Simulation summary

F4 Hg1 Na2 [C2/m], (0 1 0) slab, 8.5 Å film / DFT-PBEsol / ionization potential (IP) 6.11 eV
BaZnOS [Pca21] / DFT-HSE06 / theoretical E_gap 3.06 eV [experimental value: BaZnOS (orthorhombic): band gap 3.9 eV]
Co1 Cu1 Sn2 [P-6m2] / PET-OMat-S (machine-learned potential) (remark: without LO-TO splitting) / ω_max(Γ) 222 1/cm
Ga3 Mo1 [P42/mnm], neutral Ga_Mo, 32-atom cell / DFT-r2SCAN / mean radial displacement of the defect's first coordination shell (positive outward) 0.086 Å / maximum displacement of a host atom from its unrelaxed position 0.273 Å
Se1 Te1 Zn2 [Pmc21] / DFT-r2SCAN / volume 25.5 A^3/atom
Ca2AsI [R-3m], (11-20) surface, 4.3 Å film / DFT-r2SCAN / ionization potential (IP) 4.11 eV
Ag1 Al3 Ti2 [P3m1], (11-20) slab, 4.4 Å film / DFT-r2SCAN / ⟨d_NN⟩ 2.632 Å / geometric slab thickness excluding atomic radii 2.843 Å / separation of the closest pair of atoms 2.568 Å
As1 Mn1 Mo1 [F-43m] / DFT (LDA) (remark: doubtful: it includes the strain energy of another functional's geometry) / formation enthalpy -0.21 eV/atom
Be1 Mg1 Se2 [Cm], neutral Vac_Se (next to 2 Be), 48-atom cell, from the pure elements / PET-OMat-S (machine-learned potential) / energy of formation 3.91 eV
Cu2 Ge2 U1 [I4/mmm], Y_U, 1 in 5 / DFT-PBEsol / energy of substitution -1.93 eV
Co8 Fe3 Ga5 [R-3m], neutral Ga_Fe (site 1 of 2), 48-atom cell / DFT-r2SCAN / mean density of states in a window of roughly ±0.4 eV centred on E_F 0.522 states/eV per atom / spin polarization near the Fermi level -18.27 % / total spin magnetic moment of the cell 45.15 Bohr magnetons / largest local magnetic moment (spin contribution) 2.995 Bohr magnetons
Ge1 Nb1 Pt1 [P-6m2], (11-20) slab, 8.6 Å film / MS-PBEl / mean density of states in a window of roughly ±0.2 eV centred on E_F 0.528 states/eV per atom
CaMg2CdTe2Se2 [I4/mmm] / DFT-r2SCAN / bulk modulus 54 GPa
Ba2 O6 Ru1 Ti1 [I4/mmm], Sr_Ba, 1 in 6 / DFT-r2SCAN / mean density of states in a window of roughly ±0.4 eV centred on E_F 0.222 states/eV per atom / spin polarization near the Fermi level -97.96 % / total spin magnetic moment of the cell 6 Bohr magnetons / largest local magnetic moment (spin contribution) 1.248 Bohr magnetons
As1 Cu1 S1 Si1 [R3m], (11-20) slab, 3.8 Å film / HISS / theoretical minimum direct band gap 2.294 eV
As3 Ga1 In3 P1 [Cm] / HSEsol / theoretical minimum direct band gap 0.537 eV